DFT results

TaWMo2S8 (P3m1, trigonal), (0001) biaxial strain, ε = +0.5% / r2SCAN+D3(BJ) / density of states within about 0.4 eV of the Fermi energy 0.177 states/eV per atom / ΔE vs. the undeformed cell 0.784 meV per atom / average in-plane stress (tensile positive) 1.436 GPa
ZnInAl3 (Cm, monoclinic) / BLYP / density of states within about 0.4 eV of the Fermi energy 0.390 states/eV per atom
HfZrTiN3 (P-3m1, trigonal) / MS-PBEl / density of states within about 0.4 eV of the Fermi energy 0.340 states/eV per atom
La6Sn2ON (Fm-3m, cubic) / WC / density of states within about 0.4 eV of the Fermi energy 0.777 states/eV per atom / mixing energy relative to La3SnO and La3SnN in the Pm-3m structure -13.29 meV per atom
In3SnPb2Sb3 (R3, rhombohedral) / revTPSS / density of states within about 0.4 eV of the Fermi energy 0.406 states/eV per atom
Ba4In3Ga3Si2 (Imm2, orthorhombic) / WC / density of states within about 0.4 eV of the Fermi energy 0.543 states/eV per atom
PtTiNb2S8 (P3m1, trigonal), +2.4% (0001) biaxial strain, out-of-plane dimension fixed / DFT (LDA) / density of states within about 0.4 eV of the Fermi energy 0.430 states/eV per atom / ΔE vs. the undeformed cell 13.69 meV per atom / average in-plane stress (tensile positive) 4.824 GPa
TaNb5S6 (P-31m, trigonal) / DFT (r2SCAN) / density of states within about 0.4 eV of the Fermi energy 0.593 states/eV per atom
Pt4Al (I4/m) / DFT (PBEsol) / density of states within about 0.4 eV of the Fermi energy 0.903 states/eV per atom / Γ-point frequency of the computational cell's topmost phonon branch 236.6 cm⁻¹
Sn2Si2Ge3C (Cmm2, orthorhombic) / HSE12s / density of states within about 0.4 eV of the Fermi energy 0.091 states/eV per atom / Γ-point frequency of the computational cell's topmost phonon branch 575.2 cm⁻¹
Zn3CdO4 (Pm-3m) / vdW-DF3-opt2 / density of states within about 0.4 eV of the Fermi energy 0.075 states/eV per atom / modulus of rigidity (Hill average) 57.95 GPa / Hill Young's modulus E_H 155.6 GPa / Γ-point frequency of the computational cell's topmost phonon branch 526.4 cm⁻¹ / Hill-averaged Poisson ratio 0.342 / speed of sound (longitudinal, polycrystalline) 5.838 km/s
Zr3Ti6CN2 (C2/m, monoclinic) / DFT (LDA) / density of states within about 0.4 eV of the Fermi energy 0.715 states/eV per atom
Mg2InHf3Ir6 (Immm, orthorhombic) / r2SCAN+SOC / density of states within about 0.4 eV of the Fermi energy 0.255 states/eV per atom
La5YAl2C2 (I4/mmm, tetragonal) / DFT (r2SCAN) / density of states within about 0.4 eV of the Fermi energy 0.620 states/eV per atom
MgCdCu4O6 (Pmm2, orthorhombic) / DFT (r2SCAN) (remark: doubtful: a missing or small moment may come from starting with too little spin, or none) / density of states within about 0.4 eV of the Fermi energy 0.317 states/eV per atom
FrPtO2 (Cmcm, orthorhombic) / HISS / density of states within about 0.4 eV of the Fermi energy 0.373 states/eV per atom